Simulation summary

Crystal & Symmetry & System & Method & Remark & Step dipole moment per repeat unit (positive when it reduces the work function) [D] \\
\hline
Co & P63/mmc & step along [0001] on the (10-10) surface, unreconstructed, terrace ending in a close pair of planes, one layer high, from the vicinal (3-1-20) surface with terraces 6.1 Å wide, second lowest-energy edge termination in PBEsol, whose least coordinated atom is Co with 5 neighbours & PBEsol & such dipoles came out smaller than the few measured ones & 0.331 \\